DFT results

With r²SCAN, we obtain for a Si–vacancy defect pair (SiZr–VO) in monoclinic ZrO<sub>2</sub> (q = -1, 3-coordinate O site, point group C1) a mean separation of the defect's silicon atom from 2 neighbouring oxygen atoms of 1.705 Å and a net integrated spin magnetization of 1 μB.